DFT results

rev-vdW-DF2 gives NH3 adsorbed on the clean W(110) surface (coverage 0.88 per nm², intact) a shortest bond from adsorbate N to surface W of 2.28 Å.